Simulation summary

r2SCAN-D4/SMD//B3LYP-D4 predicts that the wet-etch step in which aqueous F⁻ breaks the Si-N bond of the SiCN cluster model Si(CH3)(NH2)2-NHSiH3 (3 additional explicit water molecules, 1 M etchant, associative mechanism) (remark: this method missed its lab check) has a relative Gibbs energy of the pre-reactive complex (25 °C, separated reactants as zero) of 18.2 kJ mol⁻¹, a G_rel of the 1st TS (forming Si–F bond, 25 °C, zero at separated reactants) of 64.9 kJ mol⁻¹, a G(first intermediate, adduct) − G(separated reactants) at 25 °C of 48.6 kJ mol⁻¹, a Gibbs free energy of the second transition state (H transfer) relative to the separated reactants at 25 °C of 73.4 kJ mol⁻¹, a ΔG of the second intermediate vs. separated reactants (adduct, 25 °C) of 71.5 kJ mol⁻¹ and a relative Gibbs energy of the post-reaction complex (25 °C, separated reactants as zero) of 47.2 kJ mol⁻¹.

r2SCAN-D4/SMD//B3LYP-D4 predicts that B–O bond scission by NH3(aq) in the B(OH)2-OSi(OH)3 cluster model of borosilicate glass (3 additional explicit water molecules, 1 M etchant, associative mechanism) (remark: this method missed its lab check) has a relative Gibbs energy of the pre-reactive complex (25 °C, separated reactants as zero) of 10.2 kJ mol⁻¹, a G_rel of the 1st TS (forming B–N bond, 25 °C, zero at separated reactants) of 37.2 kJ mol⁻¹, a G(first intermediate, adduct) − G(separated reactants) at 25 °C of 1.6 kJ mol⁻¹, a Gibbs free energy of TS2 (3 H transfers) relative to the separated reactants at 25 °C of 70.5 kJ mol⁻¹, a ΔG of the second intermediate vs. separated reactants (adduct, 25 °C) of 74.4 kJ mol⁻¹ and a Gibbs free energy change from the isolated reactants to transition state 3 (boron–oxygen bond scission) at 25 °C of 88.4 kJ mol⁻¹.

LC-ωPBE-D3(BJ)/SMD//B3LYP-D4 predicts that the aqueous cleavage of the Ge-Si bond of GeH3-SiH3 (a cluster model of SiGe) by HF2⁻ (3 further explicit waters, etchant at 1 mol/L, direct path with no adduct) (remark: this method missed its lab check) has a relative Gibbs energy of the pre-reactive complex (25 °C, separated reactants as zero) of 26.7 kJ mol⁻¹, a relative free energy of the TS (Ge-F formation, Ge-Si cleavage and H transfer, separated reactants = 0, 25 °C) of 175.8 kJ mol⁻¹ and a relative Gibbs energy of the post-reaction complex (25 °C, separated reactants as zero) of 24.0 kJ mol⁻¹.

ωB97M-V/C-PCM//B3LYP-D4 predicts that Si-Ge bond oxidation in an aqueous medium with HO2⁻ as the oxidant (SiGe represented by a SiH2(OH)-GeH3 cluster) (1 M etchant, +3 explicit H2O, multi-step oxidation) (remark: this method missed its lab check) has a relative Gibbs energy of the pre-reactive complex (25 °C, separated reactants as zero) of -16.8 kJ mol⁻¹, a G_rel of the 1st TS (forming Si–O bond, 25 °C, zero at separated reactants) of 14.3 kJ mol⁻¹, a ΔG(separated reactants → intermediate adduct) at 25 °C of -11.4 kJ mol⁻¹, a ΔG(isolated reactants → TS2) at 25 °C (Ge-O formation, Si-Ge and O-O cleavage and H transfer in TS2) of 3.6 kJ mol⁻¹ and a relative Gibbs energy of the post-reaction complex (25 °C, separated reactants as zero) of -459.6 kJ mol⁻¹.

PBE0-D3(BJ)/SMD//B3LYP-D4 gives Ge-H bond oxidation by aqueous HO2⁻ (SiGe cluster model Ge(SiH3)F2-H) (1 M etchant, +3 explicit H2O, multi-step oxidation) (remark: this method missed its lab check) a relative Gibbs energy of the pre-reactive complex (25 °C, separated reactants as zero) of 17.1 kJ mol⁻¹, a ΔG(separated reactants → intermediate adduct) at 25 °C of -25.6 kJ mol⁻¹, a free energy of the second transition state (formation of the H-O bond with cleavage of the Ge-H and O-O bonds) with respect to the isolated reactants at 25 °C of 66.6 kJ mol⁻¹ and a relative Gibbs energy of the post-reaction complex (25 °C, separated reactants as zero) of -423.0 kJ mol⁻¹.

ωB97M-V/C-PCM//B3LYP-D4 gives the wet-etch step in which aqueous F⁻ breaks the Ge-Si bond of the SiGe cluster model Ge(SiH3)F2-SiH3 (3 additional explicit water molecules, 1 M etchant, associative mechanism) (remark: this method missed its lab check) a relative Gibbs energy of the pre-reactive complex (25 °C, separated reactants as zero) of 22.4 kJ mol⁻¹, a G_rel of the 1st TS (forming Ge–F bond, 25 °C, zero at separated reactants) of 27.2 kJ mol⁻¹, a G(first intermediate, adduct) − G(separated reactants) at 25 °C of -0.1 kJ mol⁻¹, a G_rel(TS2) at 25 °C (Ge–O bond making, isolated reactants = 0) of 52.5 kJ mol⁻¹, a ΔG of the second intermediate vs. separated reactants (adduct, 25 °C) of 49.4 kJ mol⁻¹ and a Gibbs free energy change from the isolated reactants to transition state 3 (germanium–silicon bond scission) at 25 °C of 121.6 kJ mol⁻¹.

ωB97M-V/C-PCM//B3LYP-D4 predicts that the aqueous cleavage of the Si-N bond of Si(CH3)2(NH2)-NHSiH3 (a cluster model of SiCN) by acid hydrolysis with H3O⁺ (3 further explicit waters, etchant at 1 mol/L, associative path) (remark: this method missed its lab check) has a relative Gibbs energy of the pre-reactive complex (25 °C, separated reactants as zero) of -30.9 kJ mol⁻¹, a G_rel of the 1st TS (Si–O formation with 2-fold H transfer, 25 °C, separated reactants as reference) of 23.5 kJ mol⁻¹, a G(first intermediate, adduct) − G(separated reactants) at 25 °C of 14.5 kJ mol⁻¹, a Gibbs free energy of the second transition state (H transfer) relative to the separated reactants at 25 °C of 12.9 kJ mol⁻¹, a ΔG of the second intermediate vs. separated reactants (adduct, 25 °C) of -44.1 kJ mol⁻¹ and a Gibbs free energy change from the isolated reactants to transition state 3 (silicon–nitrogen bond scission) at 25 °C of -35.0 kJ mol⁻¹.

r2SCAN-D4/SMD//B3LYP-D4 gives SiF3–OSiH3 + H2O (aqueous Si–O cleavage assisted by NH3, SiO2 cluster model) (3 additional explicit water molecules, 1 M etchant, associative mechanism) (remark: this method missed its lab check) a relative Gibbs energy of the pre-reactive complex (25 °C, separated reactants as zero) of 26.0 kJ mol⁻¹, a G(first intermediate, adduct) − G(separated reactants) at 25 °C of -2.1 kJ mol⁻¹, a ΔG of the second intermediate vs. separated reactants (adduct, 25 °C) of -42.3 kJ mol⁻¹, a free-energy change at 25 °C on going from the isolated reactants to the third transition state (formation of the Si-O bond) of -12.2 kJ mol⁻¹, a Gibbs free energy change for forming the third intermediate (adduct) from the isolated reactants at 25 °C of -18.5 kJ mol⁻¹ and a free energy of TS4 (3 hydrogen transfers) relative to the isolated reactants at 25 °C of 2.8 kJ mol⁻¹.

ωB97M-V/SMD//B3LYP-D4 gives the aqueous cleavage of the Si-O bond of C8H24O4Si4 (SMILES C[Si]1(C)O[Si](C)(C)O[Si:1](C)(C)[O:2][Si](C)(C)O1, between its mapped atoms) by acid hydrolysis with H3O⁺ (3 further explicit waters, etchant at 1 mol/L, associative path) (remark: this method missed its lab check; probably too high, as the hydronium must stay beside the bond) a relative Gibbs energy of the pre-reactive complex (25 °C, separated reactants as zero) of 26.2 kJ mol⁻¹, a ΔG(separated reactants → intermediate adduct) at 25 °C of 87.2 kJ mol⁻¹, a Gibbs free energy ΔG at 25 °C of the second transition state, in which the Si–O bond breaks and H is transferred, referenced to infinitely separated reactants of 95.4 kJ mol⁻¹ and a relative Gibbs energy of the post-reaction complex (25 °C, separated reactants as zero) of 45.1 kJ mol⁻¹.

LC-ωPBE-D3(BJ)/SMD//B3LYP-D4 predicts that HF2⁻-mediated Si–O bond scission in the SiO2 model cluster Si(OH)F2-OSi(OH)3 in water (3 additional explicit water molecules, 1 M etchant, associative mechanism) (remark: this method missed its lab check) has a relative Gibbs energy of the pre-reactive complex (25 °C, separated reactants as zero) of -2.2 kJ mol⁻¹, a Gibbs free energy of the first transition state (Si-F bond formation and H transfer) relative to the separated reactants at 25 °C of 13.6 kJ mol⁻¹, a G(first intermediate, adduct) − G(separated reactants) at 25 °C of -14.5 kJ mol⁻¹, a Gibbs free energy of TS2 (Si–F bond formation with H transfer) relative to the separated reactants at 25 °C of 34.2 kJ mol⁻¹, a ΔG of the second intermediate vs. separated reactants (adduct, 25 °C) of 17.4 kJ mol⁻¹ and a Gibbs free energy change for forming the third intermediate (adduct) from the isolated reactants at 25 °C of 2.6 kJ mol⁻¹.

ωB97M-V/C-PCM//B3LYP-D4 gives Si-C bond breaking by HF2⁻ in the water-solvated Si(CH3)3-CH3 cluster model of a low-permittivity organosilicate (3 more waters included explicitly, 1 mol dm⁻³ etchant, proceeds directly with no adduct) (remark: this method missed its lab check) a relative Gibbs energy of the pre-reactive complex (25 °C, separated reactants as zero) of 39.1 kJ mol⁻¹, a Gibbs energy of the transition state relative to the separated reactants (Si-F forms, Si-C breaks and H transfer, 25 °C) of 185.1 kJ/mol and a relative Gibbs energy of the post-reaction complex (25 °C, separated reactants as zero) of -55.4 kJ mol⁻¹.

r2SCAN-D4/SMD//B3LYP-D4 gives the aqueous cleavage of the B-O bond of [B(OH)F2-OSiH3]⁻ (a cluster model of borosilicate glass) by F⁻ (1 M etchant, +3 explicit H2O, dissociative route) (remark: this method missed its lab check; continuum solvation is poor at so high a charge) a relative Gibbs energy of the pre-reactive complex (25 °C, separated reactants as zero) of 30.7 kJ mol⁻¹, a Gibbs energy of the reaction intermediate referenced to the infinitely separated reactants (after bond scission, with no group in its place, 25 °C) of 111.9 kJ mol⁻¹ and a relative Gibbs energy of the post-reaction complex (25 °C, separated reactants as zero) of 32.9 kJ mol⁻¹.